(100)-oriented AgCd2GaO4 surface (I-42m), 5.1 Å film | DFT-HSE06 | E_vac − E_CBM 5.0 eV
PbTiO3 (C2/m), (010) surface, 5.7 Å film | DFT-PBEsol | E_vac − E_CBM 2.9 eV
ZrS3, ultrathin sheet | DFT (LDA) | E_vac − E_CBM 5.2 eV
(100)-oriented CaHOF surface (Pmn21), 8.8 Å film | HLE16 | E_vac − E_CBM 1.4 eV
Pt3Se4Te2, vanadium-for-platinum substitution (next to 3 Se and 3 Te) in a sheet, 1 in 9 | TM (remark: doubtful) | E_vac − E_CBM 4.7 eV
(100)-oriented TaIrO4 surface (C2/m), 5.9 Å film | DFT-r2SCAN | E_vac − E_CBM 5.3 eV
(101)-oriented Ca3Al2O6 surface (I4/mmm), 7.2 Å film | HISS | E_vac − E_CBM 1.5 eV
(010)-oriented Zr2CoS4 surface (Cm), 3.6 Å film | DFT-r2SCAN | E_vac − E_CBM 4.5 eV
HfTeSe4 (C2/m), sheet, 2 layers | optB88-vdW | E_vac − E_CBM 4.9 eV
(11-20)-oriented Mg2Cd3SSe4 surface (R3m), 4.2 Å film | DFT-r2SCAN | E_vac − E_CBM 3.5 eV
(100)-oriented Mg3ZnO4 surface (Imm2), 3.5 Å film | mBEEF | E_vac − E_CBM 2.8 eV
(010)-oriented Pb3CdSeTe3 surface (Cm), 6.6 Å film | DFT (LDA) | E_vac − E_CBM 4.3 eV